CaSi, (001)-oriented film, about 10 Å thick, with Sr for the outermost Ca by GGA-PBE (remark: doubtful) → density of states within about 0.2 eV of the Fermi level 0.264 states/eV per atom